EuAuIn2 (space group Cmcm, orthorhombic) by r²SCAN → crystal density 9.81 g cm⁻³, energy above the lowest-energy combination of other phases 0 meV atom⁻¹, cohesive energy per atom 3.25 eV per atom, N(E_F) 0.47 per eV per atom
Ti6ZnSb (space group P-6m2, hexagonal) by r²SCAN → crystal density 5.82 g cm⁻³, energy above the lowest-energy combination of other phases 29 meV atom⁻¹, cohesive energy per atom 4.28 eV per atom, N(E_F) 0.74 per eV per atom
NbGa26As27 (space group F-43m, cubic) by r²SCAN → crystal density 5.27 g cm⁻³, energy above the lowest-energy combination of other phases 44 meV atom⁻¹, cohesive energy per atom 3.34 eV per atom, N(E_F) 0.00 per eV per atom
CdZn3O4 (space group Pmn2_1, orthorhombic) by r²SCAN → crystal density 6.03 g cm⁻³, energy above the lowest-energy combination of other phases 24 meV atom⁻¹, cohesive energy per atom 3.60 eV per atom
Cu17Sn2 (space group R-3m, rhombohedral) by r²SCAN+rVV10 → crystal density 8.95 g cm⁻³, energy above the lowest-energy combination of other phases 107 meV atom⁻¹, cohesive energy per atom 3.96 eV per atom, N(E_F) 0.35 per eV per atom
Ta6C3N (space group R3, rhombohedral) by r²SCAN → crystal density 14.91 g cm⁻³, energy above the lowest-energy combination of other phases 74 meV atom⁻¹, cohesive energy per atom 8.30 eV per atom, N(E_F) 0.45 per eV per atom
Ni4Ga3Ge (space group R3, rhombohedral) by PBEsol → crystal density 8.79 g cm⁻³, energy above the lowest-energy combination of other phases -1 meV atom⁻¹, N(E_F) 0.25 per eV per atom
TaNb4W4 (space group I4/mmm, tetragonal) by r²SCAN → crystal density 14.04 g cm⁻³, energy above the lowest-energy combination of other phases 21 meV atom⁻¹, cohesive energy per atom 7.33 eV per atom, N(E_F) 0.77 per eV per atom
CoCuSb2 (space group P-3m1, trigonal) by r²SCAN → crystal density 8.51 g cm⁻³, energy above the lowest-energy combination of other phases 92 meV atom⁻¹, cohesive energy per atom 3.41 eV per atom, N(E_F) 0.64 per eV per atom
Na5Sn2 (space group R-3m, rhombohedral) by r²SCAN → crystal density 3.11 g cm⁻³, energy above the lowest-energy combination of other phases -1 meV atom⁻¹, cohesive energy per atom 1.94 eV per atom, N(E_F) 0.25 per eV per atom
Sc2Te3 (space group Fddd), no spin by r²SCAN+rVV10 → crystal density 5.29 g cm⁻³, cohesive energy per atom 4.63 eV per atom; vs experiment: Sc2Te3 (hexagonal): density 5.29 g/cm³ (298 K); Sc2Te3 (phase not stated): cohesive energy 4.38 eV per atom (heats of formation)
Cs2CaF4 (space group I4/mmm, tetragonal) by r²SCAN → crystal density 4.23 g cm⁻³, energy above the lowest-energy combination of other phases -2 meV atom⁻¹, cohesive energy per atom 4.49 eV per atom